Computed values

[RPBE//r2SCAN+rVV10] β2 phase of the otherwise clean InAs(001)-(2×4) surface, reaction AsH3(g) + Cl* → AsH2* + HCl(g) (exchange with a surface group; the molecule's H atom bonds to the surface group's Cl atom, and the rest of the molecule stays on the surface) at a surface In atom at the trench's edge, H bonded to a neighbouring As, A = 2.96 nm² per cell (remark: not checked against measurements; the barrier may be largely the molecule's release from another site): activation energy from the adsorbed state = 1.54 eV, TS energy vs. separated reactants = 1.48 eV, reverse reaction barrier relative to the adsorbed product state = 0.94 eV
[DFT (PBEsol)] 2-atom Pt cluster on the β-Si3N4(10-10) surface terminated by 4.5 NH2 and 4.5 NH per nm², lowest-energy isomer identified, without surface reaction (remark: the same calculation in r2SCAN+rVV10 missed its lab check; an atom lies within the surface; may include a change of the surface itself; a lower flat form between the capping groups may have been missed): −E_form per atom of the adsorbed cluster, relative to isolated adatoms (positive = stable) = 0.21 eV, single-atom removal energy, referenced to an isolated adatom on the surface = 0.43 eV
[TASK] defect complex of an oxygen vacancy and an added hydrogen atom near the a-HfO2/a-InGaZnO4 heterointerface, 6.3 Å deep in a-InGaZnO4, measured from interface 1 (remark: one site in one model; a metastable level in HSE06; the glass itself may hold the carrier; the passivant doesn't stay bonded at the defect; includes a wider rearrangement of the stack; its depth differs with its charge; the same calculation in HSE06 missed its lab check): (+3/+2) charge transition level above the VBM of amorphous InGaZnO4 = 2.38 eV, (+2/+1) charge transition level above the VBM of amorphous InGaZnO4 = 0.95 eV
[RPBE//rev-vdW-DF2] dissociation of adsorbed AlH2I into AlH2* and I* on Al-terminated Ni2Al3(10-11): forward barrier Ea,fwd, referenced to the adsorbed reactant = 0.24 eV, transition-state energy relative to the gas-phase reactant = -1.69 eV
[optB88-vdW//rev-vdW-DF2] CH3OH* → CH3O* + H* on Ru(0001) precovered with 2.0 CH2CHCHCH2/nm², lateral cell area: 1.02 nm² (remark: the same calculation in rev-vdW-DF2 missed its lab check on clean surfaces' barriers; it binds differently on the clean surface): change in transition-state energy from the clean surface, with both energies relative to the gas = -0.04 eV
[r2SCAN on HSE06 geometries] AlN, titanium substituting for aluminum next to yttrium substituting for aluminum (Ti_Al–Y_Al), charge 0, spin 1/2, about Cs symmetry, nucleus: Al with 4 N at 1.88 to 1.92 Å, 2.99 Å from the atom with the most spin: ²⁷Al quadrupolar coupling constant = 2.70 MHz, net spin within the atom's Voronoi cell = 0.009 electrons
[DFT (PBEsol)] Pt [Fm-3m], surface step with line direction [010] on the (100) plane, mean for Pt atoms coordinated by 8 atoms within 3.32 Å, non-reconstructed (701) vicinal with single-height steps separating terraces of width 13.7 Å: outward displacement from the bulk position normal to the vicinal surface = -0.09 Å, mean signed deviation of bond lengths from their bulk values = -1.0 %, εd − EF (occupied states only) = -2.63 eV
[DFT (r2SCAN)] cubic BN (F-43m) containing 5.3×10²¹ cm⁻³ substitutional C on N sites (6.25% site fraction), neutral dopants in a periodic supercell, lattice constants fixed at the undoped r2SCAN values, -43m site symmetry (remark: not checked against measurements): average distance from C to its nearest neighbors = 1.573 Å, distance of C from the ideal lattice position = 0.00 Å, average bond length of the replaced host atom before doping = 1.563 Å